Q: What does HSE06 give for neutral Zr_Sb (5-fold site) in PdZr2Sb3 [P-4m2] (pure-element reservoirs, 24-atom supercell) (remark: doubtful: it includes the strain energy of another functional's geometry)?
A: The defect formation energy is 2.42 eV.

Task: estimate the MS1 result for neutral V_In in In2Cu3 [P-3m1] (45-atom supercell, Cu-rich conditions) (remark: doubtful: it includes the strain energy of another functional's geometry).
Answer: defect formation energy 1.25 eV

Q: What does HSE06 give for neutral V_Sb in Ba5SbP2 [Fmmm] (pure-element reservoirs, 32-atom supercell) (remark: doubtful: it includes the strain energy of another functional's geometry)?
A: The defect formation energy is 3.67 eV.

Task: estimate the HSE06 result for neutral C_i in RuLa [P63/mmc] (pure-element reservoirs, 32-atom supercell) (remark: doubtful: it includes the strain energy of another functional's geometry).
Answer: defect formation energy 1.01 eV